Simulation summary

At the optB88-vdW//rev-vdW-DF2 level, the surface reaction CH3CO(ads) + O(ads) → CH2CO(ads) + OH(ads) on Mo(110) (remark: not checked against measurements) shows a reaction energy (each species adsorbed separately) of 0.92 eV. At the DFT (r2SCAN) level, N interstitial at the (103)[010] symmetric tilt GB in C11b WSi2 (lowest-energy site, one solute atom per 1.00 nm²) shows a shortest N-Si distance from the solute of 1.74 Å, a shortest N-W distance from the solute of 2.12 Å, a Bader charge of the N solute of -2.21 e and a Voronoi volume of the N solute of 8.7 Å³. At the HSE06 ΔSCF on r2SCAN+rVV10 geometries level, a C atom (bonded to 3 F and C; one of 2 alike) of intact adsorbed hexafluoroacetylacetone (enol) on monoclinic HfO2(-111) hydroxylated to 2.3 bridged and 2.3 terminal OH groups/nm² (at a coverage of 0.76/nm²) (remark: its lab check passed, but had no case like this; at best metastable, as a reacted form is lower; a bond of the surface opens) shows a core-level C 1s binding energy (from the vacuum level of the adsorbate-free surface, calibrated to one measured line) of 297.78 eV. At the harmonic transition-state theory on rev-vdW-DF2 level, PH2(ads) → PH(ads) + H(ads) on NiAl(110) with mixed Al/Ni termination (remark: this method missed its lab check on barriers) shows a log10 of the forward rate constant in s⁻¹ (200 °C) of 11.3, a log10 of the forward rate constant in s⁻¹ (300 °C) of 11.6, a log10 of the forward rate constant in s⁻¹ (400 °C) of 11.9 and a log10 of the backward rate constant in s⁻¹ (300 °C, per site at unit coverages) of 6.4. At the ωB97M-V//PBE0-D3(BJ) level, the gas-phase reaction MnCp2 + H2O → MnCp(OH) + CpH (remark: not checked against measurements; the saddle lies below the separated products; a ground state's spin is unsure; the barrier from the reactants' complex may be much higher) shows an activation enthalpy at 298 K (one step, from separated reactants) of 35.7 kJ/mol, a Gibbs energy of activation at 298 K and 1 bar (one step, from separated reactants) of 83 kJ/mol, a Gibbs energy of activation at 500 K and 1 bar (one step, from separated reactants) of 115 kJ/mol and a Gibbs energy of activation at 700 K and 1 bar (one step, from separated reactants) of 146 kJ/mol. According to LAK + Boltzmann transport with a constant relaxation time, Os3LuB2 [P6/mmm, no. 191] (r2SCAN-optimized geometry) (remark: the same calculation in r2SCAN missed its lab check on Hall coefficients for a constant mean free path; the mean Hall coefficient's sign depends on the scattering that is assumed) has an ordinary weak-field Hall coefficient at 295 K (negative if electron-like) (field along a) of 1.79 ×10⁻¹⁰ m³/C, an ordinary weak-field Hall coefficient at 295 K (negative if electron-like) (field along c) of 2.59 ×10⁻¹⁰ m³/C and an ordinary weak-field Hall coefficient at 295 K (negative if electron-like) (averaged over directions) of 2.06 ×10⁻¹⁰ m³/C. According to r2SCAN+rVV10, an inhibitor layer of butylphosphonic acid (bound by BuPO3H2 + OH* → PC4H10O3* + H2O) on W native oxide, modeled as a-WO3 with 4.1 OH/nm² (surface cell area 1.46 nm²) (remark: this method missed its lab check on layers' densities and losses; one more molecule would fit; one patch of a glass that a learned potential made) has a reaction energy per added molecule (from 0.7 to 1.4 per nm²) of -1.08 eV and a reaction energy per added molecule (from 1.4 to 2 per nm²) of -0.55 eV. At the DFT (r2SCAN) level, the Ti_Al + H_i defect complex in Al2Cu [I4/mcm, no. 140] (θ phase structure, 96-site supercell, 3.49 Å apart, sharing no host neighbours, H beside 2 Al) shows a change in the relaxation volume on pairing of 0.5 Å³, a largest displacement of a host atom of 0.36 Å, a Bader charge of Ti of 1.12 e, a shortest Ti-Al distance of 2.66 Å, a displacement of Ti off the lattice site of 0.40 Å and a Bader charge of H of -0.92 e. At the r2SCAN+rVV10 level, SiCl4 adsorbed on β-Si3N4(0001) carrying 6.0 Cl atoms and 6.0 NH groups per square nanometre (non-dissociative adsorption, θ = 0.67 nm⁻²) shows a net Bader charge on the adsorbate of 0.00 e and a vacuum level shift on adsorption of -0.03 eV. According to RPBE//r2SCAN+rVV10, the etch step F2(g) → F (on a further Si and a further Ge) + F (on its neighbour Ge), with the surface's Si-Ge parted (the first reaction of F2 near the Ge-Ge back bond of (*Ge)2(*SiF)GeF) on Si0.5Ge0.5(100)-(2×1), with one F on each dimer atom (1.22 nm² cell) (remark: not checked against measurements; one random arrangement of the alloy) has an adsorption energy before reaction (negative if bound) of 0.18 eV and a reaction energy (from the separated reactants to the product) of -4.16 eV. According to DFT (r2SCAN), a vacancy–H defect pair (V_Zr–H_i) in monoclinic ZrO2 (charge state -3) (remark: such values missed their lab check) has an initial-state O 1s binding-energy shift from the perfect crystal (one atom 1.5 Å from the defect's centre) of -0.11 eV, an initial-state O 1s binding-energy shift from the perfect crystal (one atom 1.9 Å from the defect's centre) of -1.06 eV, an initial-state O 1s binding-energy shift from the perfect crystal (one atom 2.3 Å from the defect's centre) of -1.07 eV, an initial-state O 1s binding-energy shift from the perfect crystal (one atom 2.6 Å from the defect's centre) of -1.00 eV, an initial-state O 1s binding-energy shift from the perfect crystal (one atom 2.7 Å from the defect's centre) of -1.10 eV and an initial-state O 1s binding-energy shift from the perfect crystal (one atom 2.8 Å from the defect's centre) of -1.17 eV. According to harmonic transition-state theory on rev-vdW-DF2, SiH2N(CH3)2(ads) → SiHN(CH3)2(ads) + H(ads) on NiSi(111) with mixed Ni/Si termination (remark: this method missed its lab check on barriers; the surface itself rearranges) has a log10 of the forward rate constant in s⁻¹ (200 °C) of 6.2, a log10 of the forward rate constant in s⁻¹ (300 °C) of 7.3, a log10 of the forward rate constant in s⁻¹ (400 °C) of 8.1 and a log10 of the backward rate constant in s⁻¹ (300 °C, per site at unit coverages) of 3.4. At the harmonic transition-state theory on RPBE//rev-vdW-DF2 level, the reaction Al(CH3CH(CH2)CH3)2(CH3CH(CH3)O)* → Al(CH3CH(CH2)CH3)(CH3CH(CH3)O)* + CH3CH(CH2)CH3* on Al-terminated γ-TiAl(110) shows a log10 of the forward rate constant in s⁻¹ (200 °C) of 11.8, a log10 of the forward rate constant in s⁻¹ (300 °C) of 12.0, a log10 of the forward rate constant in s⁻¹ (400 °C) of 12.1, a log10 of the backward rate constant in s⁻¹ (300 °C, per site at unit coverages) of 6.4 and a log10 of the reaction probability per collision from the gas (300 °C) of -5.8. According to RPBE ΔSCF on r2SCAN+rVV10 geometries, a surface W atom (bonded to 10 W, and to Cl and Al of the adsorbate; 0.1 Å above the adsorbate-free surface's top heavy atom) beside reacted AlMe2Cl (split into C2H6Al (on W) and Cl (on W)) on pristine tungsten (110) substrate (at a coverage of 0.88/nm²) (remark: its lab check passed, but had no case like this; other products may be lower) has a core-level W 4f7/2 binding energy (from the Fermi level, calibrated to one measured line) of 31.26 eV and a core-level W 4f7/2 binding-energy shift (relative to the substrate's own line) of -0.13 eV. According to r2SCAN+rVV10, the W/o-Hf0.5Zr0.5O2/W stack in short circuit ((001)-oriented Pca2_1 film, (110)-oriented metal) (8 cation planes thick, ordered alloy, bcc W strained to fit the film, abrupt single-domain model, polarization counted from cubic fluorite, with 1 O added for each outermost cation at its top interface, polarized toward the top interface, planes counted from the interface that the polarization points away from) (remark: not checked against measurements) has a density of states at the Fermi level in cation plane 1 of 0.10 per eV per cation, a density of states at the Fermi level in cation plane 2 of 0.0060 per eV per cation, a density of states at the Fermi level in cation plane 3 of 0.00033 per eV per cation, a density of states at the Fermi level in cation plane 4 of 2.9e-05 per eV per cation, a density of states at the Fermi level in cation plane 5 of 2e-05 per eV per cation and a density of states at the Fermi level in cation plane 6 of 0.00021 per eV per cation. At the RPBE + defect scattering theory level, a substitutional Ti atom (Ti_Al) in Al [Fm-3m, no. 225] shows a residual resistivity in the dilute limit of 5.48 μΩ cm per at.%. At the ωB97M-V//ωB97X-D3(BJ) level, gaseous ZnCl2(OMe2) (name: dichloro(dimethyl ether)zinc) shows a Cl 3p share of the orbital emptied by vertical ionization of 95 % and a root-mean-square radius of the orbital emptied by vertical ionization of 2.3 Å. At the LAK on r2SCAN geometries level, an H atom (of a hydroxyl; nearest O at 0.978 and 1.82 Å; its O has Zn at 2.00 Å (which has 4 O), In at 2.10 Å (5 O), Zn at 2.47 Å (4 O)) at interstitial H (charge -1; as a hydroxyl; nearest metals In at 2.4 Å, In at 2.5 Å, Ga at 2.6 Å, Zn at 2.7 Å and Zn at 2.8 Å) in amorphous mixed oxide of indium, gallium and zinc in the atomic proportions 3:1:2 (remark: such values missed their lab check, which had only other elements; a learned potential made the glass; metals trap two of the electrons, and in HSE06 such forms are almost never as stable as charge +1) shows a quadrupole coupling C_Q of ²H of 0.247 MHz and a field-gradient asymmetry η of 0.14. At the PBE0-D3(BJ)//ωB97X-D3(BJ) level, gaseous CH3OO⁺ (triplet, cation of: methylperoxyl radical) (remark: the singlet is spin-contaminated, so the true gap may differ much; the ion is at best metastable) shows an electronic energy of the singlet relative to the triplet of 0.21 eV. At the DFT (r2SCAN) level, oxygen interstitial near the heterointerface of an amorphous Al2O3 film on amorphous InGaZn4O7 (distance to interface 2 = 2.5 Å, in a-InGaZn4O7, CN(In) = 3 at q = 0, CN(In) = 3 at q = -2) (remark: one site in one model; shallow levels aren't counted; includes a wider rearrangement of the stack; the defect moves or rebonds away from this site) shows a stable charge with the Fermi level at the VBM of amorphous InGaZn4O7 of 0.00 e and a stable charge with the Fermi level at the CBM of amorphous InGaZn4O7 of -2 e. At the ωB97X-D3(BJ) level, the transition state of the gas-phase reaction HfCpCl3 + Si(OH)(NH2)3 → Hf(OSi(NH2)3)Cl3 + CpH (singlet path; second reactant: a molecular model of a silanol on nitride; surface modeled: silicon nitride) (remark: another of the model's groups binds in the highest saddle, which may lie too low) shows a H-C distance (forming bond) of 1.40 Å and a H-C Mayer bond order (forming bond) of 0.48. According to ωB97M-V//ωB97X-D3(BJ), the gas-phase dissociation La(iPrCp)2⁻ → La(iPrCp)⁻ + iPrCp (remark: not checked against measurements; a ground state's spin is unsure; spin-contaminated) has a dissociation energy at 0 K of 4.11 eV. At the DFT (r2SCAN) level, an In atom (bonded to 5 O; 3.05 Å from the defect) at an O vacancy holding two H (charge +2; as one H on metal and a hydroxyl; the missing O was bonded to 3 In; nearest metals In at 2.1 Å, In at 2.5 Å, Zn at 2.8 Å, In at 2.9 Å and Zn at 3.4 Å) in amorphous mixed oxide of indium, gallium and zinc in the atomic proportions 4:2:3 (remark: not checked against measurements; a learned potential made the glass; without the cell's charged background, about 0.2 eV higher per unit of positive charge; with the core hole its sign may differ) shows an initial-state In 1s binding-energy shift (relative to its element's mean in the defect-free film) of 0.17 eV and an initial-state In 1s binding-energy shift (relative to the same atom without the defect) of -0.05 eV. According to r2SCAN-D4//ωB97X-D3(BJ), the prereaction complex for gas-phase formation of PtH(CH3)Cl2(CO) from PtCl2(CO) and CH4 by oxidative addition (OA) (calculated as a singlet) (remark: not checked against measurements) has an enthalpy at 298 K relative to the separated reactants of -46.5 kJ/mol.